Calculated properties

Crystal  Symmetry  System  Theory  Remark  Magnetic moment [μ_B/atom]
Bi2FeO6Sc  R3, No. 146  -  r²SCAN  -  0.50
BrMn2P  R-3m, No. 166  -  r²SCAN  not the ground state  1.58
MnO6VY2  P21/c, No. 14  -  r²SCAN  -  0.60
Fe2GaN  P21, No. 4  +2% (010) biaxial strain  GGA-PBEsol  -  0.47
Cs5Mn3O6  I-42d, No. 122  -  r²SCAN  -  1.00
SmVO3  Pm-3m  -  GGA-PBEsol  -  1.13
FeLiS2  P-3m1, No. 164  [0001]–[1-100] shear strain: +5.4%  GGA-PBE  -  0.25
RuIr  Pm-3m  on the lattice of RuAl  revPBE  -  0.33